Calculated properties

Compound; Symmetry; System; Theory; Result
Ce1 Co2 P2; I4/mmm, tetragonal; neutral cerium vacancy, supercell size: 25 atoms; OFR2; "near-Fermi-level density of states (DOS, window half-width ≈ 0.4 eV) 0.971 states/eV per atom; spin polarisation in the vicinity of the Fermi level -13.40 %; M_tot per cell 6.014 μB; maximum local spin moment 0.749 μB"
Al4 Cu1 Ti1; I4/mmm, tetragonal; -; optB88-vdW; near-Fermi-level density of states (DOS, window half-width ≈ 0.4 eV) 0.789 states/eV per atom
Ag1 Co7 Ta4; R3̄m, rhombohedral; -; BEEF-vdW; "near-Fermi-level density of states (DOS, window half-width ≈ 0.4 eV) 1.495 states/eV per atom; spin polarisation in the vicinity of the Fermi level -11.23 %; maximum local spin moment 0.300 μB"
Ge1 Si2 Sn1; P3̄m1, trigonal; -; GGA-PBEsol; near-Fermi-level density of states (DOS, window half-width ≈ 0.4 eV) 0.075 states/eV per atom
Ca2AuGa; Fm-3m; Al substituting for Ga, 1 in 8; GGA-PBEsol; near-Fermi-level density of states (DOS, window half-width ≈ 0.4 eV) 0.574 states/eV per atom
Al2 Pt4 Sc1 Y1; P6̄m2, hexagonal; neutral aluminum vacancy, supercell size: 32 atoms; HSE03; near-Fermi-level density of states (DOS, window half-width ≈ 0.4 eV) 0.432 states/eV per atom
MgSnS2; Pmmm; neutral S vacancy (next to 6 Mg), 24-atom cell; LAK; near-Fermi-level density of states (DOS, window half-width ≈ 0.4 eV) 0.057 states/eV per atom
Nb; -; substitutional palladium atom, site fraction 1/32; HSE; near-Fermi-level density of states (DOS, window half-width ≈ 0.4 eV) 1.115 states/eV per atom